Ga4Co3Mn (space group P4/mmm, #123), Pd_Co defect (8-fold site), 1/12 substitution | PBEsol+DMFT | largest lasting moment of a d shell in the paramagnet: 2.396 μB | largest instantaneous moment of a d shell: 2.870 μB
Ni2RuW (space group P4/mmm, #123), Pt_Ru defect, 1/8 substitution | optB88-vdW | density of states within about 0.4 eV of the Fermi level: 0.813 states/eV per atom